First-principles data

crystal & case & method & remark & result \\
\hline
amorphous SiO2 with 4.1 OH per nm² & reaction Mo(CO)6 → Mo(CO)5* + CO at a full inhibitor layer of butanoic acid (bound by nPrCOOH + OH* → C4H7O2* + H2O; 3.4 per nm²), less one molecule per cell,, 1.45 nm² cell, gas at 10 Pa & transition-state theory on HSE06-D3(BJ)//r2SCAN+rVV10 & not checked against measurements; one patch of a glass that a learned potential made; the slab has a lower form; with estimated vibrations & log10 of the site-normalised net rate (s⁻¹) at 150 °C, parallel reactions not considered -8.2; log10 of the site-normalised net rate (s⁻¹) at 250 °C, parallel reactions not considered -6.7; log10 of the site-normalised net rate (s⁻¹) at 350 °C, parallel reactions not considered -5.7 \\
NH$_2$/NH-terminated amorphous Si$_3$N$_4$ (4.3 NH$_2$/nm², 4.3 NH/nm²) & reaction Ru(tmm)(CO)3 → Ru(tmm)(CO)2* + CO (Ru(tmm)(CO)3 = tricarbonyl(trimethylenemethane)ruthenium) at a full inhibitor layer of butyltrihydroxysilane (bound by Si(nBu)(OH)3 + NH2* → SiC4H11O3* + NH3; 3.4 per nm²), less one molecule per cell,, 1.16 nm² supercell, gas pressure 10 Pa & transition-state theory on rev-vdW-DF2//r2SCAN+rVV10 & not checked against measurements; its edge-sharing tetrahedra may be unusually reactive; one patch of a glass that a learned potential made; the reference layer relaxed to a lower form; the slab has a lower form; with estimated vibrations & log10 of the site-normalised net rate (s⁻¹) at 150 °C, parallel reactions not considered -20.5; log10 of the site-normalised net rate (s⁻¹) at 250 °C, parallel reactions not considered -16.6; log10 of the site-normalised net rate (s⁻¹) at 350 °C, parallel reactions not considered -14.0 \\
W(110) (clean surface) & reaction MoCl5 → MoCl4* + Cl* at a full inhibitor layer of trimethoxy(phenyl)silane (bound by SiPh(OMe)3 → SiC9H13O3* + ½ H2; 1.3 per nm²), less one molecule per cell,, 1.48 nm² supercell, gas pressure 10 Pa & transition-state theory on rev-vdW-DF2//r2SCAN+rVV10 & not checked against measurements; an unconfirmed saddle; other bonds change too; the product can fall back, so it assumes a further step that takes 1 s; with estimated vibrations & log10 of the site-normalised net rate (s⁻¹) at 250 °C, parallel reactions not considered -0.2; log10 of the site-normalised net rate (s⁻¹) at 400 °C, parallel reactions not considered 0.1; log10 of the site-normalised net rate (s⁻¹) at 550 °C, parallel reactions not considered 0.2 \\
Ru(0001) (clean surface) & reaction HfCp(NMe2)3 → C11H22HfN3* + H* (by C-H scission; HfCp(NMe2)3 = (cyclopentadienyl)tris(dimethylamido)hafnium) at a full inhibitor layer of C6H6 (bound by C6H6 → C6H6*; 2.5 per nm²), less one molecule per cell,, 1.57 nm² supercell, gas pressure 10 Pa & transition-state theory on rev-vdW-DF2//r2SCAN+rVV10 & not checked against measurements; an unconfirmed saddle; assumes that the H is carried off; the inhibitors move aside, over an unknown barrier; with estimated vibrations & log10 of the site-normalised net rate (s⁻¹) at 150 °C, parallel reactions not considered 1.5; log10 of the site-normalised net rate (s⁻¹) at 250 °C, parallel reactions not considered -0.1; log10 of the site-normalised net rate (s⁻¹) at 350 °C, parallel reactions not considered -1.2 \\
amorphous HfO$_2$ with 6.7 OH/nm² & reaction O-H* + Zr(NMe2)4 → O-Zr(NMe2)3* + HNMe2 (Zr(NMe2)4 = tetrakis(dimethylamido)zirconium), 1.19 nm² supercell, gas pressure 10 Pa & transition-state theory on ωB97M-V//r2SCAN+rVV10 & r2SCAN+rVV10 missed its lab check on sticking probabilities; an upper limit; no saddle was found; one patch of a glass that a learned potential made; with estimated vibrations & log10 of the site-normalised net rate (s⁻¹) at 150 °C, parallel reactions not considered 4.2; log10 of the site-normalised net rate (s⁻¹) at 250 °C, parallel reactions not considered 4.1; log10 of the site-normalised net rate (s⁻¹) at 350 °C, parallel reactions not considered 4.1; log10 of the site-normalised net rate (s⁻¹) at 450 °C, parallel reactions not considered 4.0 \\
amorphous Al$_2$O$_3$ with 7.2 OH/nm² & reaction Ru(cymene)(chd) → Ru(cymene)* + chd (Ru(cymene)(chd) = (1,3-cyclohexadiene)(p-cymene)ruthenium), 1.11 nm² supercell, gas pressure 10 Pa & transition-state theory on ωB97M-V//r2SCAN+rVV10 & r2SCAN+rVV10 missed its lab check on sticking probabilities; a lower path may exist; crowded by its periodic images; includes a surface proton's move; one patch of a glass that a learned potential made; other bonds change too; the adsorbed product is no minimum; the products lie above the transition state; the saddle may be that of another motion; the slab has a lower form; with estimated vibrations & log10 of the site-normalised net rate (s⁻¹) at 150 °C, parallel reactions not considered -30.2; log10 of the site-normalised net rate (s⁻¹) at 250 °C, parallel reactions not considered -23.6; log10 of the site-normalised net rate (s⁻¹) at 350 °C, parallel reactions not considered -19.9; log10 of the site-normalised net rate (s⁻¹) at 450 °C, parallel reactions not considered -17.1 \\